Calculated properties

According to r2SCAN+rVV10 with PBEsol's Born charges and ε∞, Ruddlesden-Popper Sr5Ti4O13 with 4 Ca for Sr in 2 formula units (lowest arrangement found, stress-free, space group C2221, the ideal Ruddlesden-Popper cell's axes a ≤ b, single domain at 0 K and fixed strain) (remark: this method missed its lab check; functionals disagree over twofold along one direction) has a Tr(ε_static)/3 of 198, a static dielectric constant ε_0 in the a direction of 272, a static permittivity ε_b of 272 and an ε_c(0) of 49.8.
At the rev-vdW-DF2 level, the reaction HI* → H* + I* on Ru(0001) precovered with 1.3 PhEt per nm² (1.59 nm² cell, PhEt: ethylbenzene) (remark: this method missed its lab check on clean surfaces' barriers) shows an activation barrier relative to the adsorbed reactant of 0.18 eV and a transition-state energy relative to the separately adsorbed products of 2.40 eV.
At the HSE06 ΔSCF on r2SCAN+rVV10 geometries level, a surface C atom (bonded to 3 H, and to C of the adsorbate; 1.2 Å above the adsorbate-free surface's top heavy atom) beside reacted acetone (turned into C4H9O (with CH3 from the slab, on Si)) on amorphous SiO2 with 2.1 OSiMe3 and 2.1 OH per nm² (coverage 0.69 per nm²) (remark: its lab check passed, but had no case like this; one small patch, and a learned potential made the glass; the surface is metastable, as it has a lower form; other products may be lower) shows a C 1s core-level binding energy (CLBE, from the surface's pre-adsorption vacuum level, aligned to one measured peak) of 289.52 eV.
According to harmonic transition-state theory on rev-vdW-DF2, the reaction Si2Cl6* → 2 SiCl3* on Si-terminated tetragonal MoSi2(112) precovered with 1.8 C6H6 per nm² (in-plane cell area 1.65 nm²) (remark: this method missed its lab check on clean surfaces' barriers; only an estimate, as no saddle converged; may be too fast, as any rise to the separated fragments isn't counted; further bonds break past the saddle) has a 200 °C forward rate constant, log10(k/s⁻¹) of 1.1, a 300 °C forward rate constant, log10(k/s⁻¹) of 3.0, a 400 °C forward rate constant, log10(k/s⁻¹) of 4.4 and a log10 of the probability of reaction per impinging gas molecule at 300 °C, provided the layer does not block it of -7.9.
At the CCSD(T)//ωB97X-D3(BJ) level, GeH₂Cl₂ + H₂ → GeH₃Cl + HCl (gas-phase protonolysis) shows an enthalpy of reaction at 298 K of 55.2 kJ mol⁻¹.
According to LAK + defect scattering theory, P on Si's site near Si on Ti's site in TiSi [Pnma] (remark: not checked against measurements; only the initial slope, as a whole at.% may add far less) has a Tr(Δρ_0)/(3c) (c → 0) of 73.7 μΩ cm per at.%.
According to r2SCAN+rVV10 on rescaled r2SCAN geometries, B diffusing interstitially in NbAl₃ [I4/mmm] (remark: not checked against measurements) has a 3D migration energy barrier E_m without zero-point correction of 2.44 eV and an energy barrier to diffusion in 3D with zero-point vibrational energy from r2SCAN of 2.39 eV.
According to r2SCAN, a Zn atom (bonded to 5 O; to 4 O without the defect; 3.85 Å from the defect) at an O vacancy (charge +2; the missing O was bonded to 1 In and 3 Zn; nearest metals Zn at 1.6 Å, Zn at 2.2 Å, Zn at 2.2 Å, In at 3.2 Å and In at 3.3 Å) in amorphous oxide of In and Zn in the atomic ratio 1:2 (remark: such values missed their lab check; a learned potential made the glass; includes a lasting rearrangement of the glass) has a C_Q (e²qQ/h) of ⁶⁷Zn of -22.3 MHz and an asymmetry parameter of the nuclear quadrupole interaction of 0.35.
At the r2SCAN on r2SCAN+rVV10 geometries level, intact adsorbed BH3 on amorphous HfO2 with 6.7 OH per nm² (coverage 0.84 per nm²) (remark: one small patch, and a learned potential made the glass) shows an adsorbate-induced vacuum level shift relative to the adsorbate-free surface of 0.18 eV.
At the r2SCAN molecular dynamics level, a recoiling W atom in WS2 (2H polytype, bonded to 6 S, 150-atom cell at 0 K, at r2SCAN+rVV10's lattice, kicked along [-1 0.52 0.48 0.11], 36° from pointing at a bonded neighbour, on a line that passes 0.9 Å from the W atom 3.0 Å ahead) (remark: not checked against measurements) shows an E_d (any lasting lattice damage) of 34.2 eV and a displacement threshold T_d for generating any Frenkel pair of 34.2 eV.
At the PBEsol on HSE06 geometries level, a Mg–vacancy defect pair (Mg_B–V_B) in cubic BN (charge -1, spin 1/2, about C1 symmetry, nucleus: N with 4 B at 1.55 to 1.58 Å, 2.42 Å from the atom with the most spin) (remark: the ground state is unsure) shows an isotropic hyperfine parameter A_iso of ¹⁴N of 4.97 MHz, a ¹⁴N anisotropic hyperfine constant b (A∥ = a + 2b) of 2.09 MHz, a quadrupolar coupling constant C_Q for nitrogen-14 of 0.12 MHz and an integrated spin magnetization in the atom's Voronoi volume of 0.033 electrons.
According to RPBE, a single Al adatom at an A step (with a square microfacet), with Ag in every second site of its edge, of Al(111) (remark: the same calculation in r2SCAN+rVV10 missed its lab check on metal adatoms; the adatom is metastable, as it's lower once it enters or rearranges the surface; the added element's arrangement is assumed) has an E_ads at the step foot (vs. free atom, negative = bound) of -2.977 eV.
At the r2SCAN on HSE06 geometries level, Fe on Ga's site next to P on N's site in wurtzite GaN [P63mc] (charge -1, spin 2, about Cs symmetry, nucleus: Ga with 4 N at 1.91 to 1.96 Å, 3.14 Å from the atom with the most spin, mean of 2 alike) (remark: the isotropic part lacks core polarization; in a test radical the isotropic part was over 25% off the all-electron value) shows an A_iso(⁶⁹Ga) of 16.4 MHz and a ⁶⁹Ga anisotropic hyperfine parameter b (A∥ = a + 2b) of 0.86 MHz.
According to PBEsol ΔSCF on r2SCAN+rVV10 geometries, an N atom (in a molecule with no bond to the surface; bonded to H and 2 Si; accepting an H bond from O, donating an H bond to O) of intact adsorbed SiMe3(NHSiMe3) on OH/H-terminated Si(100)-(2×1) (one of each per dimer, all OH on the same side of the dimer row) (adsorption density 0.85 nm⁻²) (remark: its lab check passed, but had no case like this; the surface is metastable, as it has a lower form) has a N 1s core-level binding energy (CLBE, from the surface's pre-adsorption vacuum level, aligned to one measured peak) of 402.43 eV.
According to HSE06 ΔSCF on r2SCAN geometries, a F–Hf defect pair (F_O–Hf_Y) in cubic Y₂O₃ (charge 0, on the Y site with 6 O at 2.25 to 2.33 Å, atom: O with 1 Hf at 2.07 Å and 3 Y at 2.33 to 2.40 Å, 2.1 Å from the defect) (remark: such values missed their lab check) has an E_B(O 1s) − E_B(O 1s, perfect crystal) of 0.35 eV.
According to DD-PBE0 on HSE06 geometries, a Co interstitial defect (Coᵢ) in sapphire (Al₂O₃) (charge +1, spin 1, about S6 symmetry, nucleus: Al with 6 O at 1.84 to 1.97 Å, 3.68 Å from the atom with the most spin, mean of 6 alike) (remark: the sign means little, as η is near 1) has a ²⁷Al C_Q of -2.28 MHz.
At the HISS level, Pt occupying a lattice site of Si with additional H near the interface between a film of Si₄O₅N₂ and its Si(001) substrate (3.4 Å from interface 1 on the Si side) (remark: one site in one model; one charge is only metastable; not checked against measurements) shows an ε(-1/-2) − E_VBM, Si of 1.59 eV.
According to PBEsol, neodymium-doped HfO₂ in the polar Pca2_1 phase, Nd on 6.25% of cation sites with compensating V_O on 1.56% of O sites (+2% biaxially strained (111) film, disorder represented by a single Hf₃₀Nd₂O₆₃ SQS, concerted polarization flip via Pbcm as the oxygens pass between cations from one side of their plane to the other) (remark: not checked against measurements) has an activation barrier for ferroelectric switching of 163.2 meV per formula unit, a reaction energy of polarization switching, E_final − E_initial, without dopant rearrangement of -1.3 meV per formula unit and a P_s along c (ΔP/2) of 70.2 μC/cm2.
At the DD-PBE0 on HSE06 geometries level, a Rh dopant on a Si site (Rh_Si) in 4H-SiC [P6₃mc] (4H polytype, charge 0, spin 1/2, on the hexagonal site of Si, about Cs symmetry, nucleus: C with 4 Si at 1.88 to 1.89 Å, 4.77 Å from the atom with the most spin, mean of 2 alike) shows a ¹³C isotropic hyperfine parameter a_iso of 11.5 MHz, a ¹³C anisotropic hyperfine parameter b (A∥ = a + 2b) of 1.42 MHz and an integrated spin magnetization in the atom's Voronoi volume of 0.014 electrons.
According to r2SCAN+rVV10//rev-vdW-DF2, the formation of HCOO* and H* from HCOOH* on the Rh(111) slab with Cp preadsorbed at a surface density of 1.3 nm⁻² (in-plane cell area 1.57 nm²) (remark: the same calculation in rev-vdW-DF2 missed its lab check on clean surfaces' barriers; the slab's lower magnetic state isn't used) has an activation barrier relative to the adsorbed reactant of 0.24 eV and a transition-state energy relative to the separately adsorbed products of 1.21 eV.
According to PW6B95-D3(BJ)//ωB97X-D3(BJ), the reactant complex of the gas-phase ligand exchange Co(acac)2 + AlH(CH3)2 → CoH(acac) + Al(acac)(CH3)2 (quartet; acac: acetylacetonate) (remark: not checked against measurements) has a relative enthalpy at 298 K (vs. separated reactants) of -99.3 kJ mol⁻¹.
According to HISS, Al-on-In substitutional defect near the amorphous Al₂O₃/amorphous In₃GaZn₂O₈ heterointerface (2.3 Å into the amorphous In3GaZn2O8 from interface 1, at a site bonded to 5 O, Fermi level at the VBM of amorphous In3GaZn2O8, against fcc Al and tetragonal In) (remark: one site in one model; a hybrid's energy for a metal is a doubtful reference; not checked against measurements) has a defect formation energy in charge state +2 of -6.87 eV, a defect formation energy in charge state +1 of -5.14 eV and a defect formation energy in charge state 0 of -3.82 eV.
At the r2SCAN level, V_O–2H complex near the interface of a-Al₂O₃ on a-SiO₂ (in the amorphous Al₂O₃, 5.2 Å away from interface 1) (remark: one site in one model; shallow levels aren't counted; the passivant doesn't stay bonded at the defect; includes a wider rearrangement of the stack) shows a thermodynamically stable charge state with E_F at the valence band maximum of amorphous Al₂O₃ of 4 e and a thermodynamically stable charge state for E_F at the a-Al₂O₃ CBM of 0.00 e.
According to r2SCAN+rVV10//rev-vdW-DF2, the reaction MoO2Cl2* + H* → MoO2Cl* + HCl* on Si-terminated Mo3Si(110) precovered with 14.8 H per nm² (1.35 nm² cell) (remark: the same calculation in rev-vdW-DF2 missed its lab check on clean surfaces' barriers; the layer rearranges into a higher form than its reference, and a lower one may exist) has a change in transition-state energy from the clean surface, with both energies relative to the gas of -0.01 eV.
At the RPBE//rev-vdW-DF2 level, atomic N on Cp-precovered Mo(110) (2.3 Cp/nm²) (in-plane cell area 1.75 nm²) (remark: the same calculation in rev-vdW-DF2 missed its lab check on clean surfaces) shows a formation energy with NH₃(g) and H₂(g) as reference states of -0.56 eV.
According to HSE06, P on Si's site next to Ti on Si's site in β-Si3N4 [P63/m] (charge 0, spin 1/2, about C1 symmetry, nucleus: Si with 4 N at 1.68 to 1.76 Å, 2.99 Å from the atom with the most spin) has an integrated spin magnetization in the atom's Voronoi volume of 0.013 electrons, a s contribution to the site's PAW-sphere spin magnetisation of 0.001 electrons, a l = 1 component of the spin population in the atom's PAW sphere of 0.001 electrons and an integrated d spin density inside the atomic PAW sphere of 0.003 electrons.
According to transition-state theory with Eckart tunneling on ωB97M-V//ωB97X-D3(BJ), the gas-phase oxidative addition CuCp + SiH2Cl2 → CuH(SiHCl2)Cp (remark: this method missed its lab check on rates; part of the path wasn't followed, so the barrier may be higher; needs a change of spin, so may be far slower; may be far slower at low pressure; a path in another spin may be far faster) has a log10 of the per-collision reaction probability at 100 °C for the triplet pathway in the high-pressure limit of -28.7, a log10 of the per-collision reaction probability at 200 °C for the triplet pathway in the high-pressure limit of -23.4, a log10 of the per-collision reaction probability at 300 °C for the triplet pathway in the high-pressure limit of -20.0 and a log10 of the per-collision reaction probability at 400 °C for the triplet pathway in the high-pressure limit of -17.5.
At the HSE06 on r2SCAN geometries level, an O atom (bonded to 2 In and 1 Zn at 1.93 to 2.10 Å) in amorphous oxide of In and Zn in the atomic ratio 5:1 (quenched sample no. 6, free of defects) (remark: such values missed their lab check; a learned potential made the glass) shows a ¹⁷O C_Q of 5.63 MHz.
According to harmonic transition-state theory on rev-vdW-DF2, H transfer from adsorbed CH₃C(CH₂)NC(CH₂)NCH(CH₂)CH₂ to the Ni/Si-terminated NiSi(010) surface (unit cell with b < a < c) to give CH₂CH(CH₂)NC(CH₂)NC(CH₂)CH₂* and H* (remark: this method missed its lab check on barriers) has a 200 °C forward rate constant, log10(k/s⁻¹) of 6.0, a 300 °C forward rate constant, log10(k/s⁻¹) of 7.0, a 400 °C forward rate constant, log10(k/s⁻¹) of 7.7 and a 300 °C reverse rate constant per site at unit coverages, log10(k/s⁻¹) of 6.1.
According to transition-state theory with Eckart tunneling on ωB97M-V//ωB97X-D3(BJ), the gas-phase protolysis SiCl(CH3)3 + CH3CH2OH → Si(CH3)3(OCH2CH3) + HCl (remark: this method missed its lab check on rates) has a base-10 logarithm of the high-pressure-limit probability of reaction per collision at 100 °C of -18.5, a base-10 logarithm of the high-pressure-limit probability of reaction per collision at 200 °C of -15.9, a base-10 logarithm of the high-pressure-limit probability of reaction per collision at 300 °C of -14.2 and a base-10 logarithm of the high-pressure-limit probability of reaction per collision at 400 °C of -13.0.
At the harmonic transition-state theory on rev-vdW-DF2 level, the reaction Al(N(CH3)2)Cl2* → Al(N(CH3)2)Cl* + Cl* on Al/Cu-terminated θ-CuAl2(101) (remark: this method missed its lab check on barriers) shows a 200 °C forward rate constant, log10(k/s⁻¹) of 8.1, a 300 °C forward rate constant, log10(k/s⁻¹) of 8.9, a 400 °C forward rate constant, log10(k/s⁻¹) of 9.4, a 300 °C reverse rate constant per site at unit coverages, log10(k/s⁻¹) of 10.2 and a log10 of the reactive sticking probability at 300 °C of 0.0.
At the r2SCAN level, a hydroxyl's O at interstitial H (charge -1; with two electrons trapped on metals) in amorphous oxide of In and Ga in the atomic ratio 1:2 (remark: such values missed their lab check; a learned potential made the glass; some sites may ionize in a larger cell; some sites aren't minima in HSE06; most sites include a lasting rearrangement of the glass; most sites are probably less stable than at charge +1) shows a mean absolute ¹⁷O NQCC (C_Q) of 33 oxygen sites of 5.74 MHz, a ¹⁷O C_Q magnitude (min of 33 sites) of 2.45 MHz, a maximum magnitude of the ¹⁷O quadrupolar coupling constant C_Q over 33 sites of 7.20 MHz, a 1σ width of the distribution of oxygen-17 quadrupolar coupling (C_Q) magnitudes over 33 sites of 1.16 MHz, a mean abs(C_Q) of ¹⁷O over 6 sites coordinated by 2 Ga of 6.53 MHz and a mean abs(C_Q) of ¹⁷O over 4 sites coordinated by 2 In of 6.26 MHz.